DFT results

AlB2-type BaGa2 in P6/mmm, neutral H interstitial, 24-atom cell by OFR2 -> electronic DOS in a window of about ±0.4 eV centered on the Fermi energy 0.521 states/eV per atom
Bi₄Au₂Rh in C2/m, no. 12 by r²SCAN+SOC -> electronic DOS in a window of about ±0.4 eV centered on the Fermi energy 0.440 states/eV per atom
Zr3Ti4NiSi8 in Pm, neutral Ti vacancy (7-fold site), 32-atom cell by DFT (r2SCAN) -> electronic DOS in a window of about ±0.4 eV centered on the Fermi energy 0.493 states/eV per atom
CoFeMnV in F-43m, no. 216 by DFT (LDA) (remark: doubtful) -> electronic DOS in a window of about ±0.4 eV centered on the Fermi energy 0.963 states/eV per atom, degree of spin polarisation around EF -29.43 %, largest single-site spin moment (m_max) 2.189 Bohr magnetons
Sn₈CoCa₂ in P4/mmm, no. 123 by vdW-DF3-opt1 -> electronic DOS in a window of about ±0.4 eV centered on the Fermi energy 0.469 states/eV per atom
AlZrHf₂ in P4/mmm, no. 123, Pb on the Al site (Pb_Al), 1 in 8 by WC -> electronic DOS in a window of about ±0.4 eV centered on the Fermi energy 0.875 states/eV per atom
Al₂Zr₃HfC₂ in P3m1, no. 156 by DFT-PBEsol -> electronic DOS in a window of about ±0.4 eV centered on the Fermi energy 0.383 states/eV per atom
Al₃CuCo in R3m, no. 160, Pb on the Al site (Pb_Al) (next to 3 Co), 1 in 21 by DFT-PBEsol -> electronic DOS in a window of about ±0.4 eV centered on the Fermi energy 0.653 states/eV per atom, degree of spin polarisation around EF -28.52 %, total magnetic moment per cell 6.624 Bohr magnetons, largest single-site spin moment (m_max) 1.286 Bohr magnetons
Ni₄Pt₄Co in I4/mmm, no. 139, Fe on the Ni site (Fe_Ni), 1 in 12 by DFT-PBEsol -> electronic DOS in a window of about ±0.4 eV centered on the Fermi energy 1.294 states/eV per atom, degree of spin polarisation around EF -45.97 %, total magnetic moment per cell 20.61 Bohr magnetons, largest single-site spin moment (m_max) 2.990 Bohr magnetons
Ru₂B₃ in P6₃/mmc, no. 194, Pd on the Ru site (Pd_Ru), 25% Pd by N12 -> electronic DOS in a window of about ±0.4 eV centered on the Fermi energy 0.305 states/eV per atom
IrCoNi4Al6 in I4mm, neutral Co-on-Ni antisite (site 1 of 4), 24-atom cell by hybrid DFT (HSE06) -> electronic DOS in a window of about ±0.4 eV centered on the Fermi energy 0.236 states/eV per atom, degree of spin polarisation around EF 6.38 %, total magnetic moment per cell 5.58 Bohr magnetons, largest single-site spin moment (m_max) 1.371 Bohr magnetons
MoAl5 in P6322, Ag substituting for Mo, 1 in 6 by DFT-PBEsol -> electronic DOS in a window of about ±0.4 eV centered on the Fermi energy 0.284 states/eV per atom